1. MoSi2 in I4/mmm, Pd on Si's site: optB86b-vdW on r2SCAN geometries (remark: not checked against measurements; may not be converged with the cell's size) Pd impurity formation energy, referenced to bulk Pd and bulk Si 2.00 eV
2. VSi₂ (vanadium disilicide) in P6₂22, hexagonal, S trapped at a vacancy of V, S next to 6 Si and 1 V, including the vacancy's formation, S taken from S2 gas, removed V referred to the pure element: r2SCAN (remark: not checked against measurements) solution energy without ZPE correction 4.48 eV, solution energy E_sol including zero-point energy 4.51 eV
3. AuAl2 in Fm-3m, K on Al's site, rich limits set by the pure elements or spontaneous vacancies, ignoring other compounds: PBEsol on r2SCAN geometries (remark: not checked against measurements; may not be converged with the cell's size) solution energy of K under Au-rich conditions, relative to bulk K 2.55 eV, solution energy of K under Al-rich conditions, relative to bulk K 3.23 eV
4. single interstitial Zn atom in a-Si₂N₂O, charge 0, mean over cells' lowest sites: HSE06 on r2SCAN geometries (remark: not checked against measurements; a learned potential made the glass; the guest binds to a flaw of the glass in some cells; the glass settled further in some cells) solution energy referenced to the isolated Zn atom -0.34 eV
5. single interstitial Nb atom in a-Si₃N₄, charge 0, mean over cells' lowest sites: DD-PBE0 on r2SCAN geometries (remark: not checked against measurements; a learned potential made the glass; the guest binds to a flaw of the glass in some cells) solution energy referenced to the isolated Nb atom -5.01 eV
6. OsAl in Pm-3m, Co on Os's site: RPBE on r2SCAN geometries (remark: not checked against measurements) Co impurity formation energy, referenced to bulk Co and bulk Os -0.24 eV
7. WN (tungsten mononitride) in Pm-3m, cubic, Cl trapped at a vacancy of N, Cl next to 4 W and 8 N, including the vacancy's formation, Cl taken from Cl2 gas, removed N referred to the pure element: RPBE on rescaled r2SCAN geometries (remark: not checked against measurements) solution energy without ZPE correction 2.89 eV, solution energy with zero-point vibrational energy (ZPVE) evaluated at the r2SCAN level 2.93 eV
8. NbSi2 in P6222, Mo on Nb's site, rich limits set by the pure elements or spontaneous vacancies, ignoring other compounds: r2SCAN (remark: not checked against measurements) solution energy of Mo under Nb-rich conditions, relative to bulk Mo 0.42 eV, solution energy of Mo under Si-rich conditions, relative to bulk Mo -1.19 eV
9. Ni₂Si (dinickel silicide) in Pnma, orthorhombic, Sb_Ni center, the lowest of the inequivalent sites, rich limits set by the pure elements or spontaneous vacancies, ignoring other compounds: RPBE on r2SCAN geometries (remark: not checked against measurements) solution energy of Sb under Ni-rich conditions, relative to bulk Sb 4.04 eV, solution energy of Sb under Si-rich conditions, relative to bulk Sb 3.27 eV
10. V2AlC in P63/mmc, Sb on V's site: r2SCAN (remark: not checked against measurements) Sb impurity formation energy, referenced to bulk Sb and bulk V 5.43 eV
11. NbN (niobium mononitride) in P-6m2, hexagonal, Sb_N center: r2SCAN (remark: not checked against measurements) defect formation energy of dissolved Sb, chemical potentials set by bulk Sb and N₂ 10.30 eV
12. W in Pm-3n, interstitial Fe: optB86b-vdW on r2SCAN geometries (remark: not checked against measurements) solution energy of Fe relative to bulk Fe 4.50 eV
13. an extra La atom in amorphous Ru70Ta30, relaxed from the largest voids, mean over sites: PBEsol on r2SCAN geometries (remark: not checked against measurements; a learned potential made the glass) solution energy referenced to bulk La 1.00 eV, solution energy at the transition state of the lowest-barrier hop (bulk La reference) 3.42 eV
14. NiSi2 in Fm-3m, interstitial O, most stable site, O next to 2 Si and 1 Ni, O taken from O2 gas: PBEsol on rescaled r2SCAN geometries (remark: not checked against measurements) solution energy without ZPE correction -0.99 eV, solution energy with zero-point vibrational energy (ZPVE) evaluated at the r2SCAN level -0.94 eV
15. CuAl₂ (copper dialuminide) in I4/mcm, tetragonal, Os_Cu center, rich limits set by the pure elements or spontaneous vacancies, ignoring other compounds: PBEsol on r2SCAN geometries (remark: not checked against measurements) solution energy of Os under Cu-rich conditions, relative to bulk Os -0.29 eV, solution energy of Os under Al-rich conditions, relative to bulk Os -0.82 eV
16. TiSi₂O₆ in the amorphous state, one CO molecule, at one cell's lowest site, centred 2.92 Å from the nearest atom of the undisturbed glass, closest contact C to Ti 2.50 Å: r2SCAN+rVV10 (remark: not checked against measurements; a learned potential made the glass; bonds of the glass change) binding energy of the dissolved species in the host (free gas as zero, negative if bound) -0.41 eV, solution-energy zero-point correction ΔE_ZPE 0.05 eV
17. an extra Ga atom in densified amorphous SiO2, charge 0, mean over cells' lowest sites: r2SCAN+rVV10 on r2SCAN geometries (remark: not checked against measurements; the glass is a bond-switching model) solution energy referenced to bulk Ga 2.39 eV, solution energy referenced to the isolated Ga atom -0.64 eV
18. TiSi (titanium monosilicide) in Pnma, orthorhombic, La_Si center, rich limits set by the pure elements or spontaneous vacancies, ignoring other compounds: optB86b-vdW on r2SCAN geometries (remark: not checked against measurements) solution energy of La under Ti-rich conditions, relative to bulk La 3.27 eV, solution energy of La under Si-rich conditions, relative to bulk La 4.81 eV
19. ZrSi₂ (zirconium disilicide) in Cmcm, orthorhombic, Geᵢ center: optB86b-vdW on r2SCAN geometries (remark: not checked against measurements; it pushes an atom of Si off its site) solution energy of Ge relative to bulk Ge 3.24 eV
20. As₂Se₃ in the amorphous state, one CO molecule, at one cell's lowest site, centred 3.2 Å from the nearest atom of the undisturbed glass, closest contact O to As 3.23 Å: r2SCAN on r2SCAN+rVV10 geometries (remark: not checked against measurements; a learned potential made the glass) binding energy of the dissolved species in the host (free gas as zero, negative if bound) -0.01 eV
21. single interstitial Ni atom in a-HfSiO₄, charge 0, mean over cells' lowest sites: r2SCAN (remark: not checked against measurements; a learned potential made the glass) solution energy referenced to bulk Ni 1.82 eV, solution energy referenced to the isolated Ni atom -2.77 eV
22. ZrB₂ (zirconium boride) in P6/mmm, hexagonal, Cd_B center, rich limits set by the pure elements or spontaneous vacancies, ignoring other compounds: optB86b-vdW on r2SCAN geometries (remark: not checked against measurements; may not be converged with the cell's size) solution energy of Cd under Zr-rich conditions, relative to bulk Cd 4.70 eV, solution energy of Cd under B-rich conditions, relative to bulk Cd 6.27 eV
23. Ti2AlN in P63/mmc, Ge on Ti's site: r2SCAN (remark: not checked against measurements) Ge impurity formation energy, referenced to bulk Ge and bulk Ti 3.78 eV
24. TiSi2 in Fddd, Y on Si's site, rich limits set by the pure elements or spontaneous vacancies, ignoring other compounds: r2SCAN (remark: not checked against measurements) solution energy of Y under Ti-rich conditions, relative to bulk Y 1.51 eV, solution energy of Y under Si-rich conditions, relative to bulk Y 2.30 eV
25. V2N in P-31m, Ir on N's site, the lowest of the inequivalent sites: RPBE on r2SCAN geometries (remark: not checked against measurements) defect formation energy of dissolved Ir, chemical potentials set by bulk Ir and N₂ 5.51 eV
26. TiAlN2 in I41/amd, Os on Ti's site, an ordered alloy: r2SCAN (remark: not checked against measurements) Os impurity formation energy, referenced to bulk Os and bulk Ti 5.13 eV
27. an extra Mo atom in amorphous SiO2 of ordinary density, built by bond switching, charge 0, mean over cells' lowest sites: HSE06 on r2SCAN geometries (remark: not checked against measurements; the glass is a bond-switching model) solution energy referenced to the isolated Mo atom -0.68 eV
28. single interstitial Si atom in a-Pd₈₀Si₂₀, relaxed from the largest voids, mean over sites: RPBE on r2SCAN geometries (remark: not checked against measurements; a learned potential made the glass) solution energy referenced to bulk Si -1.06 eV
29. CoSi₂ (cobalt disilicide) in Fm-3m, cubic, Be_Co center: r2SCAN (remark: not checked against measurements) Be impurity formation energy, referenced to bulk Be and bulk Co 1.23 eV
30. Ta₂C (ditantalum carbide) in P-3m1, trigonal, Osᵢ center: PBEsol on r2SCAN geometries (remark: not checked against measurements; a lower, disordered structure isn't counted) solution energy of Os relative to bulk Os 6.99 eV
31. Ni₂Al₃ in P-3m1, trigonal, Sb_Ni center, rich limits set by the pure elements or spontaneous vacancies, ignoring other compounds: r2SCAN (remark: not checked against measurements; may not be converged with the cell's size) solution energy of Sb under Ni-rich conditions, relative to bulk Sb 3.54 eV, solution energy of Sb under Al-rich conditions, relative to bulk Sb 1.94 eV
32. Ni3Si in Pm-3m, Ru on Si's site: PBEsol on r2SCAN geometries (remark: not checked against measurements) Ru impurity formation energy, referenced to bulk Ru and bulk Si 3.48 eV